Computed values

According to HSE06 hybrid DFT, N on C's site next to S on C's site in 4H-SiC (P63mc) (4H polytype, charge 0, spin 1/2, on the hexagonal site of C and the quasi-cubic site of C, about Cs symmetry, nucleus: Si with 4 C at 1.88 to 1.90 Å, 2.75 Å from the atom with the most spin, mean of 2 alike) (remark: probably depends on the cell's size) has a Voronoi spin population of the atom of 0.061 electrons, a s-orbital spin population in the atom's PAW sphere of 0.002 electrons, a p-orbital spin population in the atom's PAW sphere of 0.004 electrons and a d-orbital spin population in the atom's PAW sphere of 0.013 electrons. According to r2SCAN on HSE06 geometries, Nb on Hf's site next to interstitial O in monoclinic HfO2 (P21/c) (charge 0, spin 1/2, about C1 symmetry, nucleus: Hf with 8 O at 2.04 to 2.36 Å, 2.18 Å from the atom with the most spin) (remark: this charge is never the stable one) has a Voronoi spin population of the atom of -0.012 electrons. According to DD-PBE0 on HSE06 geometries, the C_O–Sc_Hf center in HfZrO4 (Pc, #7) (polar orthorhombic phase, Hf and Zr in alternate (001) planes, charge +2, spin 1/2, on the O site with 1 Hf and 2 Zr at a mean 2.11 Å, about C1 symmetry, nucleus: Zr with 7 O at 2.09 to 2.26 Å, 3.21 Å from the atom with the most spin) has a Voronoi spin population of the atom of 0.010 electrons. According to DD-PBE0 on HSE06 geometries, Au on Si's site next to interstitial Mn in diamond cubic Si (Fd-3m) (charge -1, spin 5/2, about C3v symmetry, nucleus: Si with 4 Si at 2.36 to 2.44 Å and 1 Mn at 2.73 Å, 2.73 Å from the atom with the most spin, mean of 3 alike) (remark: sensitive to the k-mesh) has a Voronoi spin population of the atom of 0.037 electrons.